Computed values

According to GGA-PBEsol, NaCaInF6 [P3] has a C33 of 134.4 GPa, a C44 of 45.46 GPa, a ν_VRH of 0.291, a longitudinal sound velocity vl (polycrystalline) of 5.633 km s⁻¹, an aggregate shear-wave velocity VS of 3.057 km s⁻¹ and an elastic Debye temperature θD of 448.8 K. According to GGA-PBEsol, Mg3ZnO4 [Pm-3m] (at 20 GPa) (remark: without LO-TO splitting) has an ω_max(Γ) of 596 cm^-1. At the HSE level, Sn3Ge3Si2 [R3m] shows a formation enthalpy of 0.16 eV atom⁻¹. At the r²SCAN level, AgCuAl2S4 [I-42m] shows an electron band mass of 0.25 m_0. At the r²SCAN level, CrIr5 [P-62m] shows a density of states N(E) averaged over approximately EF ± 0.2 eV of 0.780 states/eV per atom. According to HSE, Y2Si2S7 [C2/m] has a calculated band gap Eg of 2.47 eV. Experimentally, unstrained CdSe (sphalerite, F-43m) has a band gap of 1.7 eV (300 K, direct). According to HSE, sphalerite-type CdSe (-3% (111) biaxial strain) has a calculated band gap Eg of 1.45 eV. At the GGA-PBEsol level, LaCoP [I41md] (on the lattice of LaRhP) shows a magnetic moment of 0.08 μ_B/atom. According to PET-OMAD-S (machine-learned potential), Y2RhGa3 [Cm] (remark: without LO-TO splitting) has an ω_max(Γ) of 218 cm^-1. According to GGA-PBEsol, Na2KAt3 [P-3m1] has an electron band mass of 0.21 m_0. According to GGA-PBEsol, Nb2Tl [I4/mmm] has a lowest optical-branch frequency at the BZ center (negative for an imaginary mode) of 128.3 cm^-1. At the GGA-PBEsol level, BiTlF6 [R-3] shows a lowest optical-branch frequency at the BZ center (negative for an imaginary mode) of 66.26 cm^-1, an ε∞ (isotropic average) of 3.109 and a long-wavelength index of refraction (isotropic average) of 1.763. At the r²SCAN+rVV10 level, Ca2Co3Au [R-3m] (+2% (10-10) biaxial strain) shows a calculated band gap Eg of 0.00 eV. At the GGA-PBEsol level, Pb3MgZnTe5 [R3m] shows an atomic volume of 29.6 Å3/atom. At the MACE-MPA-0 (machine-learned potential) level, Hf4AgC2S [P-6m2] shows an isotropic shear modulus μ (Hill approximation) of 76.17 GPa, a Young's modulus (Voigt–Reuss–Hill average) of 194.5 GPa, a C11 of 268.9 GPa, a C12 of 95.98 GPa, a C13 of 91.09 GPa and a C33 of 219.1 GPa. According to r²SCAN, TaSn [I4/mmm] has a calculated band gap Eg of 0.00 eV.